formula & symmetry & system & functional & remark & principal value of A(⁴⁷Ti) with the smallest magnitude [MHz] & intermediate-magnitude principal value of the ⁴⁷Ti hyperfine tensor [MHz] & largest-magnitude principal value of the ⁴⁷Ti hyperfine tensor [MHz] & core-polarization contribution to the ⁴⁷Ti isotropic hyperfine coupling [MHz] \\
\hline
tetragonal SrTiO3 & - & nearest-neighbor V(O)–V(Sr) pair, charge +1, spin 1/2, on the O site with 4 Sr and 2 Ti at a mean 2.49 Å, about C1 symmetry, nucleus: Ti with 6 O at 1.80 to 2.30 Å, 2.3 Å from the atom with the most spin & HSE06 & this charge is never the stable one; some of the distortion may be the host's own & 0.24 & 1.24 & 1.33 & -0.25 \\
rutile TiO2 & P4_2/mnm, no. 136 & point defect Ga(Ti), charge 0, spin 1/2, about C1 symmetry, nucleus: Ti with 6 O at 1.84 to 2.14 Å, 2.14 Å from the atom with the most spin & HSE06 & - & 2.48 & 2.86 & 3.12 & -1.02 \\